Formula  Theory  Remark  Volumetric mass density [g/cm3]  Mean coordination number  Mean bond length ⟨d⟩ [Å]  ΔE_f [eV per atom]
a-W68Fe16Mo16  r2SCAN meta-GGA  a learned potential made the glass  15.922  12.887  2.840  0.376